Within optB86b-vdW, a nanosheet of tungsten disulfide is found to have a lowest optical phonon at the zone centre (negative if imaginary) of 291.1 cm⁻¹.

chalcopyrite magnesium silicon nitride was studied in vdW-DF-cx, where its formation energy equals -1.4 eV/atom.